Task: estimate the transition-state theory on r2SCAN+rVV10 (no better than guessing on published processes) result for the initial uptake of bis(2,4-dimethylpentadienyl)ruthenium with no inhibitor on bare Ru(0001) compared with AlN(0001) (0.75 ML NH2 and 0.25 ML NH3 on the top-layer Al sites) (precursor pressure of 10 Pa) (remark: this method missed its lab check on sticking probabilities; first steps on ideal surfaces, not a film's selectivity; this approach missed its lab check on selectivity; uptake on AlN is rough; uptake on Ru(0001) may be too high).
Answer: log10(R_Ru(0001)/R_AlN) for uptake at 150 °C 29.2, log10(R_Ru(0001)/R_AlN) for uptake at 250 °C 24.6 and log10(R_Ru(0001)/R_AlN) for uptake at 350 °C 21.3